Formula, Space group, Method, Remark, "E_mix (ref. MgScNO and MgScNS, both P4/mmm) [meV/atom]"
Mg2Sc2N2SO, I4/mmm, LDA, doubtful: it includes the strain energy of another functional's geometry, 50.76